Simulation summary

formula  symmetry  case  theory  remark  result
amorphous Si3N4 surface with 4.3 NH2 and 4.3 NH groups per nm²  -  C atom (bonded to 3 H and Al; one of 2 alike) of intact adsorbed AlMe2(OiPr), coverage 0.86 per nm²  r2SCAN ΔSCF on r2SCAN+rVV10 geometries  not checked against measurements; one small patch, and a learned potential made the glass; the surface is metastable, as it has a lower form  ΔEB(C 1s) relative to gaseous Me2AlOiPr (reference C bound to 3 H and Al) -2.19 eV; initial-state part of the C 1s shift (relative to C bonded to 3 H and Al in gaseous AlMe2(OiPr)) -1.28 eV; final-state (screening) part of the C 1s shift (relative to C bonded to 3 H and Al in gaseous AlMe2(OiPr)) -0.91 eV
free-standing (001) slab of polar orthorhombic (Pca21) Hf0.5Zr0.5O2 with 6 cation layers  -  polar axis c, Hf and Zr in alternate planes, with 2 × (O replaced by 2 F) on each face per 26 Å² cell, faces named by its polarization as cut  HSE06 on r2SCAN+rVV10 geometries  not checked against measurements  energy of the parent bulk crystal relative to the bulk monoclinic (P21/c) phase 67.1 meV per cation
Au (gold)  No. 225  -  RPBE on rescaled r2SCAN geometries  not checked against measurements  area-normalized bulk ballistic conductance G_bal/A along [1-10] at 300 K 0.873 ×10¹⁵ S/m²
tetragonal (P42/nmc) ZrO2 with Ce on 6.25% of the cation sites  -  stress-free, one quasi-random Zr30Ce2O64 cell  r2SCAN+rVV10  -  density 6.172 g/cm³; effective frequency of the polar lattice vibrations 213 cm^-1
SiHBr3* on the Si-terminated hexagonal MoSi2(10-11) surface  -  -  rev-vdW-DF2  -  adsorption zero-point energy difference, adsorbed minus free state 0.02 eV; sum of net atomic Bader charges over the adsorbate -0.02 e; ΔWF on adsorption, 1.07 nm² per adsorbate -0.36 eV; ω_max of the adsorbate (harmonic) 2210 cm^-1
aqueous SiF3-OSiH3 + NH3 reaction (Si–O cleavage, SiO2 cluster model)  -  3 further explicit waters, etchant at 1 mol/L, associative path  ωB97M-V/SMD//B3LYP-D4  this method missed its lab check  electronic energy of the reactant complex relative to the isolated reactants -28.6 kJ mol⁻¹; electronic energy of the first intermediate (adduct) relative to the separated reactants -52.3 kJ mol⁻¹; ΔEel(TS2, Si–N formation) vs. separated reactants -22.3 kJ mol⁻¹; relative electronic energy of the second intermediate (adduct, separated reactants set to zero) -98.3 kJ mol⁻¹; electronic energy of the third transition state (2 hydrogen transfers) with respect to the isolated reactants -52.5 kJ mol⁻¹; Eel(INT3, adduct) − Eel(separated reactants) -76.1 kJ mol⁻¹
gaseous WClBr4⁻  -  triplet, anion of: tetrabromochlorotungsten  ωB97X-D3(BJ)  -  distance between W and Cl 2.275 Å; shortest centre–ligand W–Br bond distance 2.422 Å; maximum centre-to-ligand W–Br distance 2.527 Å; smallest angle subtended at tungsten by two bonded bromine atoms 90 degrees; ∠(Br–W–Br)_max 180 degrees; Br-W-Cl bond angle (min.) 90 degrees
AlAg2Li  No. 225  -  GGA-PBEsol  not checked against measurements  G/A (ballistic) across (001) 0.866 ×10¹⁵ S/m²; G/A (ballistic) across (110) 0.856 ×10¹⁵ S/m²; G/A (ballistic) across (111) 0.883 ×10¹⁵ S/m²; mean ballistic G/A, averaged over all planes 0.868 ×10¹⁵ S/m²
AlLuB4  No. 65  r2SCAN structure, axes c < a < b  r2SCAN + Boltzmann transport with a constant mean free path  this method missed its lab check; the bands' parts of the mean Hall coefficient nearly cancel, so unequal scattering could change even its sign; so anisotropic that a polycrystal's value can lie far from the mean  normal Hall coefficient at 295 K (low field along a, negative for n-type conduction) -4.20 ×10⁻¹⁰ m³/C; ordinary Hall coefficient for B ∥ b and ωcτ ≪ 1 at 295 K (RH < 0 for electrons) 3.88 ×10⁻¹⁰ m³/C; ordinary weak-field Hall coefficient at 295 K with the field along the c axis (negative for electron-like carriers) -3.04 ×10⁻¹⁰ m³/C; direction-averaged ordinary low-field Hall coefficient RH at 295 K (negative for electrons) -1.12 ×10⁻¹⁰ m³/C
the gas-phase reaction ZnMeEt → ZnEt + Me  -  -  a collision-limit estimate on CCSD(T)//PBE0-D3(BJ)  not checked against measurements  log10(k∞,max/s⁻¹) at 200 °C -16.8; log10(k∞,max/s⁻¹) at 300 °C -10.7; log10(k∞,max/s⁻¹) at 400 °C -6.5
bond cleavage in SiClCH3* to yield CH3* and SiCl* on the Si-terminated TiSi(210) slab (bulk cell with b < c < a)  -  -  harmonic transition-state theory on rev-vdW-DF2  this method missed its lab check on barriers  log₁₀ of the forward rate constant kf (s⁻¹) at 200 °C 0.5; log₁₀ of the forward rate constant kf (s⁻¹) at 300 °C 2.7; log₁₀ of the forward rate constant kf (s⁻¹) at 400 °C 4.2; log10(k_rev/s⁻¹) at 300 °C, per site at unit coverages 8.9
near-interface Mg_In in an a-HfO2/a-In2O3 stack  -  3.0 Å into the amorphous In2O3 from interface 1  HSE06  one site in one model; shallow levels aren't counted; includes a wider rearrangement of the stack  equilibrium charge state for EF = E_VBM of a-In2O3 1 e; most stable charge state when EF lies at the CBM of a-In2O3 -1 e
Si2CN4 (silicon carbodiimide nitride)  No. 41  As dopant on a Si site, with the pure elements as reservoirs  r2SCAN with HSE06 band edges  not checked against measurements  defect formation energy E^f for a mid-gap Fermi level 5.08 eV; q minimizing the formation energy E_f(q) at EF = Eg/2 above the VBM -1 e
polar orthorhombic HfO2 (space group 29) with cation-site Sr at 3.12% and compensating O vacancies on 1.56% of the O sublattice  -  (001) film at -1% biaxial strain, one quasi-random Hf31SrO63 cell  GGA-PBEsol  not checked against measurements  average clamped static dielectric constant 21.5; κ along the surface normal of the film (static, fixed strain) 22.4; one third of the trace of the optical dielectric tensor 5.09; static relative permittivity εr along the long axis a at constant strain 19.4; static relative permittivity εr along the b axis at constant strain 22.8; clamped static relative permittivity along the polar axis c 22.4
post-reaction complex of the ligand exchange RuF5 + Si2H6 → RuHF4 + SiH3SiH2F in the gas phase  -  quartet  ωB97X-D3(BJ)  -  Ru–F distance (bond broken in the reaction) 3.25 Å; Mayer bond order (MBO) of the Ru–F bond cleaved during the reaction 0.02; Si–H distance (bond broken in the reaction) 3.11 Å; Mayer bond order (MBO) of the Si–H bond cleaved during the reaction 0.00; d(Ru–H) for the bond formed by the reaction 1.55 Å; Mayer bond order of the Ru–H bond formed in the reaction 0.87
low-density non-crystalline InGaZnO4 (mass density 4.75 g/cm³)  -  H atom (of a hydroxyl; nearest O at 0.977 and 1.75 Å; its O has Zn at 1.91 Å (which has 4 O), In at 2.26 Å (4 O)) at interstitial H (charge -1; as a hydroxyl; nearest metals Zn at 2.3 Å, Ga at 2.3 Å, In at 2.6 Å, In at 2.8 Å and In at 2.8 Å)  r²SCAN  such values missed their lab check, which had only other elements; a learned potential made the glass; it may ionize in a larger cell; metals trap two of the electrons, and in HSE06 such forms are almost never as stable as charge +1; includes a lasting rearrangement of the glass  quadrupolar coupling C_Q(²H) 0.248 MHz; EFG asymmetry parameter η 0.03